Within r²SCAN, the bound Ar–vacancy pair, with the vacancy on the Mo site, in molybdenum mononitride (space group No. 62) (Ar next to 6 N and 8 Mo) (remark: not checked against measurements; the small cell strains the interstitial, raising its energy) is found to have an Eb of interstitial Ar to the vacancy (no ZPE, Eb > 0 for attraction) of 5.40 eV and an Eb of interstitial Ar to the vacancy (with ZPE, Eb > 0 for attraction) of 5.40 eV. Within r²SCAN, the Ar–vacancy complex in titanium (space group No. 194) (Ar next to 12 Ti) (remark: not checked against measurements) is found to have an Eb of interstitial Ar to the vacancy (no ZPE, Eb > 0 for attraction) of 2.56 eV and an Eb of interstitial Ar to the vacancy (with ZPE, Eb > 0 for attraction) of 2.59 eV. Within RPBE on rescaled r2SCAN geometries, Ar trapped at a vacancy of Al in TiAl3 (space group I4/mmm) (the lowest of the inequivalent Al sites, Ar next to 4 Ti and 8 Al) (remark: not checked against measurements; the lowest interstitial has a host atom off its site, which may take a high barrier to reach; in the undisturbed crystal it would dissolve less, bind to vacancies much more strongly and perhaps move faster) is found to have an Eb of interstitial Ar to the vacancy (no ZPE, Eb > 0 for attraction) of 4.32 eV and an Eb(Ar–vacancy) for interstitial Ar (positive = bound, incl. r²SCAN ZPE) of 4.32 eV. The bound Ar–vacancy pair, with the vacancy on the Ti site, in titanium disilicide (space group No. 63) (Ar next to 10 Si and 2 Ti) was studied in RPBE on rescaled r2SCAN geometries (remark: not checked against measurements; the lowest interstitial has a host atom off its site, which may take a high barrier to reach; the small cell strains the interstitial, raising its energy), where its Eb of interstitial Ar to the vacancy (no ZPE, Eb > 0 for attraction) equals 4.13 eV and its Eb(Ar–vacancy) for interstitial Ar (positive = bound, incl. r²SCAN ZPE) equals 4.13 eV.